DFT results

We ran DFT (r2SCAN) on orthorhombic LaInO3 and found that its magnetization M is 0.00 Bohr magnetons per atom.
We ran DFT (r2SCAN) on tetragonal FeSi2 (remark: the magnetic order is undecided) and found that its magnetization M is 0.05 Bohr magnetons per atom.
When AlSi4C4N (space group Pmc21) is calculated with DFT (r2SCAN), the magnetization M is 0.00 Bohr magnetons per atom.
When Rb2MnZr3O2F12 (space group Imm2) is calculated with r2SCAN+U+rVV10 (remark: the magnetic order is undecided), the magnetization M is 0.00 Bohr magnetons per atom.
When CsTa3Te3 (space group P63/m) is calculated with rev-vdW-DF2, the magnetization M is 0.00 Bohr magnetons per atom.
When Ba6HfO8 (space group Fm-3m) is calculated with DFT (r2SCAN), the magnetization M is 0.00 Bohr magnetons per atom.
We ran DFT (r2SCAN) on KNa3Li4(O2)4 (space group P-3m1) and found that its magnetization M is 0.00 Bohr magnetons per atom.
We ran r2SCAN+rVV10 on GeNb2Te4 (space group P-1) and found that its magnetization M is 0.00 Bohr magnetons per atom.